DFT results

RPA@r2SCAN run on monoclinic H2 Hf1 S1 Se1 [C2/m] finished: energy of mixing from HfH2Se2 and HfH2S2 in the C2/m structure = 3.936 meV/atom